First-principles data

Compound	Symmetry	System	Functional	Remark	Result
SiGe3	P-4m2	-	Tersoff (force field)	-	maximum zone-centre phonon frequency ω_max of the modelled cell 434.2 cm⁻¹; mixing enthalpy (reference states: Si and Ge, both in space group Fd-3m) 6.123 meV atom⁻¹
Al2BN3	-	sheet	PET-MAD-S 1.6 (machine-learned potential)	-	maximum zone-centre phonon frequency ω_max of the modelled cell 1170 cm⁻¹
ordered Sn0.5Ge0.5F2	No. 20	-	PET-MAD-S 1.6 (machine-learned potential)	-	maximum zone-centre phonon frequency ω_max of the modelled cell 484.6 cm⁻¹; enthalpy of mixing ΔH_mix from the P41212 end members SnF2 and GeF2 2.005 meV atom⁻¹
Ga3InP2As2	No. 42	-	SevenNet-0 (machine-learned potential)	-	maximum zone-centre phonon frequency ω_max of the modelled cell 324.7 cm⁻¹; enthalpy of mixing ΔH_mix from the P-4m2 end members In2PAs and Ga2PAs 9.854 meV atom⁻¹
NbTaTl6S4Se4	No. 35	-	MACE-MPA-0 (machine-learned potential)	doubtful: it relaxed to a cell whose proportions differ from the given one's by over 8%	maximum zone-centre phonon frequency ω_max of the modelled cell 392.6 cm⁻¹; enthalpy of mixing ΔH_mix from the Fmm2 end members Tl3NbS2Se2 and Tl3TaS2Se2 0.248 meV atom⁻¹
W3Te2S4	-	freestanding sheet	DFT (r2SCAN)	-	maximum zone-centre phonon frequency ω_max of the modelled cell 401.1 cm⁻¹
Cs2PdBr4 (cesium tetrabromopalladate(II))	No. 123	-	DFT (r2SCAN)	-	maximum zone-centre phonon frequency ω_max of the modelled cell 239.6 cm⁻¹
Sb2S2Te	No. 12	-	PBE+D3(BJ)	-	maximum zone-centre phonon frequency ω_max of the modelled cell 255.6 cm⁻¹
ordered Sc0.5Al0.5N	No. 115	-	DFT (LDA)	-	maximum zone-centre phonon frequency ω_max of the modelled cell 678.2 cm⁻¹; enthalpy of mixing ΔH_mix from the F-43m end members AlN and ScN 101.0 meV atom⁻¹
LiAgBa2F6	Fm-3m	-	DFT-PBE	-	maximum zone-centre phonon frequency ω_max of the modelled cell 451.6 cm⁻¹
cubic boron antimonide	-	-	PBE+D4	-	maximum zone-centre phonon frequency ω_max of the modelled cell 636.9 cm⁻¹
ordered BaTe0.75Se0.25	No. 221	-	MACE-MPA-0+D3(BJ) (machine-learned potential)	-	maximum zone-centre phonon frequency ω_max of the modelled cell 110.0 cm⁻¹; enthalpy of mixing ΔH_mix from the Fm-3m end members BaTe and BaSe 26.12 meV atom⁻¹